DFT results

crystal; case; functional; remark; ΔE_elec of reaction [eV]; free energy change of the reaction at 200 °C, 1 bar of each gas [eV]; free energy change of the reaction at 300 °C, 1 bar of each gas [eV]; free energy change of the reaction at 400 °C, 1 bar of each gas [eV]
reaction RhCp(CO)2(g) → Rh(s) + 5/2 C2H2(g) + 2 CO(g); -; rev-vdW-DF2; this method missed its lab check, putting depositions too far uphill; 6.61; 3.69; 3.15; 2.61
reaction RuH2(PF3)4(g) + 18 Al(CH3CH(CH2)CH3)3(g) → RuAl6(s) + 12 Al(CH3CH(CH2)CH3)2F(g) + 8 CH3CH(CH3)CH3(g) + 22 CH3C(CH2)CH3(g) + 2 H2(g) + 4 PH3(g); -; optB88-vdW//rev-vdW-DF2; this method missed its lab check, putting depositions too far uphill; -0.90; -25.73; -30.40; -35.02
reaction MoOCl4(g) + Si2H6(g) → Mo(s) + 2 SiCl2(g) + 3 H2(g) + 1/2 O2(g); -; rev-vdW-DF2; this method missed its lab check, putting depositions too far uphill; 2.71; 0.32; -0.14; -0.59
net ALD reaction Ta(CH₃)₃Cl₂(g) + 9/4 SiH₃CH₃(g) → TaSi₂(s) + 3/2 HCl(g) + 21/4 CH₄(g) + 1/4 SiCl₂(g); -; optB88-vdW//rev-vdW-DF2; this method missed its lab check, putting depositions too far uphill; -2.60; -4.08; -4.44; -4.79
reaction Ti(CH3)2Cp2(g) + 17/2 [AlH(CH3)2]2(g) → Al3Ti(s) + 2 AlCp(g) + 12 Al(CH3)3(g) + 17/2 H2(g); -; r2SCAN+rVV10//rev-vdW-DF2; this method missed its lab check, putting depositions too far uphill; 8.69; -1.10; -2.96; -4.82
reaction Nb(N(CH3)2)5(g) + 19/2 SiH2Cl2(g) → NbSi2(s) + 4 SiHCl3(g) + 7/2 SiCl2(g) + 5 HCN(g) + 10 H2(g) + 5 CH4(g); -; RPBE//rev-vdW-DF2; this method missed its lab check, putting depositions too far uphill; 7.22; -5.48; -7.77; -10.06
MoO₂Br₂(g) + 3 SiH₄(g) → MoSi₂(s) + SiBr₂(g) + 4 H₂(g) + 2 H₂O(g); -; rev-vdW-DF2; this method missed its lab check, putting depositions too far uphill; -1.40; -2.85; -3.18; -3.52
reaction Ni(Me-amd)2(g) → Ni(s) + 2 CH3NC(CH3)NCH2(g) + H2(g); Me-amd: N,N'-dimethylacetamidinate; optB88-vdW//rev-vdW-DF2; this method missed its lab check, putting depositions too far uphill; 1.84; 0.13; -0.17; -0.46